Calculated properties

[DFT (PBEsol)] Sn_3 on fully CH3-terminated Si(111) (one CH3 on each top Si atom), most favorable adsorption geometry found, cluster unreacted with the surface (remark: the same calculation in r2SCAN+rVV10 missed its lab check; the program warned about an electronic state): binding energy per atom against free atoms (positive if bound) = 2.09 eV
[DFT (PBEsol)] Sn_4/SiO2(101) (α-cristobalite, 2.4 OSiMe3 nm⁻², 2.4 OH nm⁻²), most favorable adsorption geometry found, cluster unreacted with the surface (remark: the same calculation in r2SCAN+rVV10 missed its lab check; the program warned about an electronic state): binding energy per atom against free atoms (positive if bound) = 2.54 eV
[DFT (PBEsol)] a 3-atom Nb cluster on TiN(111), with a full layer of F in the places of the next N, lowest form found, including any reaction with the surface (remark: the same calculation in r2SCAN+rVV10 missed its lab check; it reacts with the surface, and a lower structure may well be missing; the program warned about an electronic state; an idealized termination): binding energy per atom against free atoms (positive if bound) = 5.35 eV